Calculated properties

## dangling bond of O3≡Si• type near the SiO2/Si0.5Ge0.5(001) interface (Si0.5Ge0.5 strained to Si), 3.6 Å into the amorphous SiO2 from interface 2, total charge +1, reaction: Si-H + H on an anion → bare Si + H2
r²SCAN results
remark: one path at one site in one model; the same calculation in HSE06 missed its lab check
ETS − EIS: 0.69 eV
backward barrier: 0.32 eV
reaction energy: 0.37 eV

## gas-phase electron–ZrH3Cl collision process yielding the ZrH2Cl⁺ fragment ion, a neutral H atom and 2 free electrons
B2GP-PLYP-D3(BJ)//ωB97X-D3(BJ) results
remark: not checked against measurements
0 K thermochemical limit for the reaction: 10.46 eV

## molecular N2 interstitial defect in amorphous GaZnO (Ga/Zn = 1/5), EF = E_CBM, with respect to N2(g), site bordering a void, geometry at charge 0: N2 molecule, one N with d(N–Zn) = 2.44 Å, the other without metal bonds
HSE06 (relaxed in HSE06) results
remark: a learned potential made the glass; not checked against measurements; without dispersion; one site in one model
formation energy in charge state 0: 1.11 eV

## amorphous GaZnO_x (Ga/Zn = 5/1), O atom (bonded to 3 Ga at 1.85 to 1.92 Å), quenched sample no. 1, free of defects
r²SCAN results
remark: such values missed their lab check; a learned potential made the glass
C_Q(¹⁷O): 6.08 MHz
quadrupole asymmetry parameter η: 0.21

## polar orthorhombic (Pca21) ZrO2 with Ge on 6.25% of the cation sites, (001) film at +2% biaxial strain, one quasi-random Zr30Ge2O64 cell, single domain, axis 1 the long one and 3 along the polarization as counted from fluorite
LDA results
remark: not checked against measurements
d33,f (clamped film, out-of-plane): -6.82 pm/V

## hydroxylated hexagonal La2O3(0001) surface at a coverage of 10.0 OH nm⁻², O atom (in ClMoO2; bonded to Mo) of the adsorbed product of the step O-H* + MoO2Cl2 → O-MoO2Cl* + HCl, surface coverage 0.83 nm⁻²
r2SCAN+rVV10 results
remark: one of several forms of this termination; the surface is metastable, as it has a lower form; the product may have lower forms
bond length d(O-Mo): 1.70 Å
vertical position with respect to the top non-H surface atom prior to adsorption: 2.0 Å

## pristine W(110), Cl atom (bonded to 3 W of the surface; one of 2 alike) of reacted MoOCl4 (split into Cl2Mo (on W), O (on W) and 2 × Cl (on W)), surface coverage 0.88 nm⁻²
PBEsol ΔSCF on r2SCAN+rVV10 geometries results
remark: its lab check passed, but had no case like this; other products may be lower
BE(Cl 2p3/2) relative to the Fermi edge with single-line experimental calibration: 199.53 eV

## Ir interstitial in hydrogenated amorphous silicon carbonitride (a-SiCN:H, 39 at.% H), total charge +2, EF halfway between the band edges, sample mean over cells with the metal at each cell's lowest-energy site
r²SCAN results
remark: not checked against measurements; the glass is a bond-switching model; the glass settled further in some cells
solution energy referenced to bulk Ir: 4.82 eV
dissolution energy with respect to a free Ir atom: -2.28 eV

## InGaZnO4 (space group P2/m), Al on Ga's site next to a vacancy of Zn, Ga and Zn ordered in rows, charge -1, spin 1/2, about C1 symmetry, nucleus: In with 6 O at 2.10 to 2.26 Å, 4.64 Å from the atom with the most spin
DD-PBE0 on HSE06 geometries results
remark: this charge is never the stable one
indium-115 quadrupole coupling constant eQV_zz/h: 218 MHz
atomic spin population (Voronoi partitioning): 0.000 electrons

## gas-phase reaction Sc(tBu)3 → Sc(tBu)2 + tBu
PBE0-D3(BJ) results
remark: not checked against measurements
DH_298 (bond dissociation enthalpy): 243.2 kJ mol⁻¹
ΔS_rxn at 298 K and 1 bar: 209 J/(mol K)

## wurtzite AlN with 25% Ca and 25% Hf on the cation sublattice, zero stress, single Al24Ca12Hf12N48 SQS, homogeneous polarization switching via the nonpolar h-BN-like phase
PBEsol results
remark: not checked against measurements
ferroelectric switching energy barrier: 70.9 meV per formula unit
ΔE between final and initial polarization states, E_final − E_initial, with dopants kept on their original sites: -9.9 meV per formula unit
spontaneous polarization Ps (half the switched charge along c): 93.2 μC/cm2

## CNH2 adsorbed on Si-terminated ZrSi2(021) (axes c < a < b)
RPBE//rev-vdW-DF2 results
remark: the same calculation in rev-vdW-DF2 missed its lab check
formation energy referenced to gas-phase CH4, NH3 and H2: 2.32 eV

## Sr-doped monoclinic HfO2 (P21/c) with Sr on 3.12% of cation sites and charge-compensating vacancies on 1.56% of O sites, epitaxially strained to the (001) plane of the polar phase at -1% biaxial strain, in its own lowest-energy orientation, single Hf31SrO63 SQS
LDA results
remark: not checked against measurements
calculated E_gap (counting any defect levels): 3.80 eV

## β-Si3N4(0001) with 6.0 OH and 6.0 NH per nm², reaction O-H* + Ru(acac)3 → O-Ru(acac)2* + Hacac (Ru(acac)3 = tris(acetylacetonato)ruthenium), 1.50 nm² cell, gas at 10 Pa
transition-state theory on r2SCAN+rVV10 results
remark: not checked against measurements; a lower, reacted state exists; the slab has a lower form
kB T² d ln k_des/dT for the gaseous product at 250 °C: 1.33 eV
lg(A/s⁻¹), desorption of the gaseous product, T = 250 °C: 19.2
log10 of the first-order rate constant for desorption of the gaseous product in s⁻¹ at 250 °C: 6.3

## gas-phase reaction PHMe2 → PMe2 + H
a collision-limit estimate on ωB97M(2)//PBE0-D3(BJ) results
remark: not checked against measurements
upper-bound log10 k(p→∞) at 200 °C, with k in s⁻¹: -20.5
upper-bound log10 k(p→∞) at 300 °C, with k in s⁻¹: -14.0
upper-bound log10 k(p→∞) at 400 °C, with k in s⁻¹: -9.4

## an O vacancy near the interface of amorphous HfO2 on amorphous SiO2, 2.0 Å into the amorphous HfO2 from interface 1, total charge +1, reaction: H in the O vacancy → the vacancy + H on a nearby anion
HISS + transition-state theory with a kT/h prefactor results
remark: one path at one site in one model; not checked against measurements
log10 of the zero-point-energy-corrected forward reaction frequency in Hz (s⁻¹) at 125 °C: -25.4
log10 of the zero-point-energy-corrected forward reaction frequency in Hz (s⁻¹) at 400 °C: -9.5

## bare amorphous Al2O3, RuO4 adsorbed, 1.11 nm² cell
rev-vdW-DF2//r2SCAN+rVV10 results
remark: this method missed its lab check on desorption; one patch of a glass that a learned potential made
adsorption energy of the intact molecule, negative when bound: -1.32 eV

## a-SiO2 (4.1 F/nm²), Cl atom (bonded to Si of the surface) of reacted MoOCl4 (split into Cl3MoO (on O) and Cl (on Si)), surface coverage 0.69 nm⁻²
r2SCAN ΔSCF on r2SCAN+rVV10 geometries results
remark: not checked against measurements; one small patch, and a learned potential made the glass; the surface is metastable, as it has a lower form; other products may be lower
Cl 2p3/2 BE shift (reference: Cl attached to Mo in MoOCl4 vapor): 0.26 eV
Cl 2p3/2 XPS shift due to initial-state effects, relative to Mo-bound Cl in MoOCl4 vapor: 0.29 eV
Cl 2p3/2 core-level shift minus its initial-state part, relative to Cl bonded to Mo in gas-phase MoOCl4: -0.03 eV

## an isolated pair of neutral K and Ga atoms, lowest electronic state found, relative to the separate atoms
scalar-relativistic r2SCAN results
remark: not checked against measurements
pair interaction energy at an interatomic distance of 0.5 Å: 1123.2 eV
pair interaction energy at an interatomic distance of 0.6 Å: 600.4 eV
pair interaction energy at an interatomic distance of 0.7 Å: 347.7 eV
pair interaction energy at an interatomic distance of 0.8 Å: 217.0 eV
pair interaction energy at an interatomic distance of 0.9 Å: 142.2 eV
pair interaction energy at an interatomic distance of 1 Å: 95.17 eV

## amorphous indium gallium oxide (In:Ga = 3:1 in atomic ratio) with interstitial hydrogen, 180-atom cell, configuration 1, Fermi energy at the conduction band edge, ½H2 reference
r²SCAN results
remark: a learned potential made the glass; not checked against measurements; includes a lasting rearrangement of the glass
lowest formation energy over all sites for a hydroxyl next to two trapped electrons at charge -1: 0.16 eV

## H3O⁺-mediated Ge–O bond hydrolysis in Ge(OH)3–OGe(OH)3 (GeO2 cluster model) in aqueous solution, 3 added explicit waters, c(etchant) = 1 mol/L, along the associative path
ωB97M-V/SMD//B3LYP-D4 results
remark: this method missed its lab check; probably too high, as the hydronium must stay beside the bond
ΔE_elec of the reactant complex vs. separated reactants: -60.4 kJ mol⁻¹
electronic energy of the Ge–O bond-forming first transition state with respect to the separated reactants: -39.4 kJ mol⁻¹
electronic energy change from the separated reactants to the first intermediate (adduct): -43.2 kJ mol⁻¹
electronic energy change from the isolated reactants to transition state 2 (hydrogen transfer): -31.2 kJ mol⁻¹
electronic energy of the second intermediate (adduct) relative to the isolated reactants: -34.5 kJ mol⁻¹
TS3 electronic energy (H transfer, vs. free reactants): -19.5 kJ mol⁻¹

## Cu monovacancy in a-Cu50Zr50, site-averaged
PBEsol on r2SCAN geometries results
remark: not checked against measurements; a learned potential made the glass; sites were chosen for an easy hop of the host's atom
formation energy referenced to bulk Cu: 1.22 eV

## interstitial Cu in amorphous CaMgSi2O6, net charge 0, mean of the cells
r²SCAN results
remark: a learned potential made the glass
Q_Bader(Cu) at the saddle point of the migration path: 0.25 e
N↑ − N↓ at the saddle point of migration: 1 μ_B
NN distance of Cu (migration transition state, TS): 2.01 Å
transition-state strain energy of the glass matrix for migration: 1.18 eV

## hole-induced peroxide defect (self-trapped holes, net charge +2) in amorphous In-Ga-Zn oxide of atomic ratio In:Ga:Zn = 2:1:2, residing within a few Å of an O atom with states at the top of the valence band, original first shell: 1 Zn at 1.98 Å, 2 In at 2.13 and 2.14 Å
HSE06 results
remark: a learned potential made the glass; not checked against measurements, and a related check on crystals missed; one site in one model
(+2/0) charge transition level below the CBM: 1.09 eV
(+2/0) charge transition level above the VBM: 1.29 eV